DFT results

Crystal, Symmetry, Case, Theory, Remark, Result
olivine-type Lu₂ZnS₄, -, -, r2SCAN, -, volume 23 Å³ per atom
cubic Hf₃CSb, Pm-3m, -, r2SCAN, -, energy of formation -0.4 eV per atom
Pd8Te, I4/mmm, -, r2SCAN+rVV10, -, shear modulus 33 GPa; Young's modulus 94 GPa
TaNbB, Cmcm, -, r2SCAN+rVV10, -, density 11.68 g/cm³; energy above competing phases 46 meV/atom; cohesive energy 7.71 eV/atom; states at Fermi level 0.55 per eV per atom
monoclinic MgZn₂(AsO₄)₂, P2₁/c, -, r2SCAN, -, volume 13 Å³ per atom
hexagonal Sc₂AlTi₂N₃, P6₃/mmc, -, r2SCAN, -, shear modulus 144 GPa; Young's modulus 341 GPa
orthorhombic CaB₂C₆, Fmm2, -, "Meep, on r2SCAN with the gap of HSE06", -, wire-grid extinction ratio at 248 nm 8.1 dB; wire-grid transmittance at 248 nm 48 %
tetragonal rutile SnO₂, -, -, r2SCAN+rVV10, -, lattice thermal conductivity in its best direction at 300 K by the Boltzmann equation in r2SCAN 59.90 W/(m K)
tetragonal Sc₄FeAl₃, P4/mmm, -, "r2SCAN, with independent particles", -, film's extinction coefficient k at 193 nm 2.37; film's refractive index n at 193 nm 1.51
orthorhombic TaV₂C, Cmcm, -, isotropic Eliashberg theory in r2SCAN, -, superconducting temperature by isotropic Eliashberg theory 0.0 K
cubic ordered In₀.₂₅Al₀.₇₅P, P-43m, -, G0W0 from r2SCAN, -, "electrons' onset of fast impact ionisation by G0W0 6.23 eV; calculated band gap by G0W0, as the ionisation rates use it 2.68 eV; holes' onset of fast impact ionisation by G0W0 5.3 eV; lifetime of electrons 15 eV above the conduction bottom by G0W0 0.48 fs"
orthorhombic Gd₂GaAsO₇, Imma, -, r2SCAN, -, energy of formation -2.7 eV per atom
rhombohedral NaCa₃RuO₆, R-3c, -, r2SCAN, -, density 4.15 g/cm³; energy above competing phases -27 meV/atom; cohesive energy 5.25 eV/atom
3R-CaGe₂, -, -, "Meep, on r2SCAN", -, wire-grid extinction ratio at 365 nm 34.1 dB; wire-grid transmittance at 365 nm 66 %
tetragonal TaVO₄, I4₁md, -, "Meep, on r2SCAN+U with the gap of HSE06", -, wire-grid extinction ratio at 365 nm 4.1 dB; wire-grid transmittance at 365 nm 85 %
monoclinic HfSe₃, P2₁/m, -, HSE06+D3, -, bulk modulus in HSE06 47 GPa; shear modulus in HSE06 31 GPa; Young's modulus in HSE06 77 GPa
tetragonal HgBeTe₂, I-42d, "temperature: 600, carriers: electrons, doping: 19", r2SCAN, -, "share of polar phonons in the pure crystal's scattering of electrons at 600 K 91 %; rate at which polar phonons scatter electrons in the pure crystal at 600 K 139.1 per ps; conductivity with 10¹⁹ electrons per cm³ at 600 K by AMSET 46 S/cm; electrons' deformation potential 3.3 eV; electronic permittivity, as AMSET was given it 9.5; static permittivity, as AMSET was given it 15.1"
orthorhombic GdInO₃, Pnma, -, r2SCAN, -, shear modulus 64 GPa; Young's modulus 170 GPa
tetragonal Y₂Zr₃Si₄, P4₁2₁2, (111) facet, r2SCAN, -, surface energy 1.8 J/m²
orthorhombic BaMg₂O₃, Immm, -, HSE06, -, net moment 0.0 μB per atom
Cu2FeSiSe4, Pmn21, -, r2SCAN, -, volume 21 Å³ per atom
monoclinic SrCdB₂O₅, C2/c, -, r2SCANh, without LO-TO splitting, top optical phonon 1434 cm⁻¹
rhombohedral Al₆C₃N₂, R-3m, -, r2SCAN, -, free path beyond which half of the heat is carried at 300 K by the Boltzmann equation in r2SCAN 47.4 nm; share of the heat-carrying phonons' scattering that is by four-phonon collisions at 300 K by the Boltzmann equation in r2SCAN 3.2 %
calcite-type InBO₃, R-3c, -, "Meep, on r2SCAN with the gap of HSE06", -, efficiency of a flat lens's zone at 633 nm 16.6 %